Simulation summary

| formula | space group | case | functional | result |
|---|---|---|---|---|
| Zr3V3C5N | P4/mmm | in the Ti3V3C5N lattice | hybrid DFT (HSE06) | density of electronic states g(E) within roughly 0.4 eV on either side of the Fermi level 0.316 states/eV per atom |
| CaLaPd6Au4 | Immm | - | DFT-PBEsol | density of electronic states g(E) within roughly 0.4 eV on either side of the Fermi level 0.502 states/eV per atom; G_H 54.51 GPa; VRH-averaged elastic modulus E 144.4 GPa; Poisson's ratio (Hill) 0.324; speed of sound (longitudinal, polycrystalline) 4.203 km/s; speed of sound (shear waves, polycrystal) 2.143 km/s |
| Sc4BiSb3S4 | I4mm | - | vdW-DF-C09 | density of electronic states g(E) within roughly 0.4 eV on either side of the Fermi level 0.433 states/eV per atom |
| Pb3Si5Ge8 | R3m | in the Sn3Si5Ge8 lattice | DFT-PBEsol | density of electronic states g(E) within roughly 0.4 eV on either side of the Fermi level 0.179 states/eV per atom |
| SrNbO3 | Imma | - | DFT (r2SCAN) | density of electronic states g(E) within roughly 0.4 eV on either side of the Fermi level 0.260 states/eV per atom |
| BaSrCa4La2Ni2 | I4/mmm | - | OFR2 | density of electronic states g(E) within roughly 0.4 eV on either side of the Fermi level 0.927 states/eV per atom; formation energy referenced to the P4/mmm phases of SrCa2LaNi and BaCa2LaNi -0.097 meV per atom |
| MgMo2O4 | Fd-3m | at 6 GPa | hybrid DFT (HSE06) | density of electronic states g(E) within roughly 0.4 eV on either side of the Fermi level 0.324 states/eV per atom |
| Hf5InPt4 | C2/m | - | vdW-DF2 | density of electronic states g(E) within roughly 0.4 eV on either side of the Fermi level 0.785 states/eV per atom |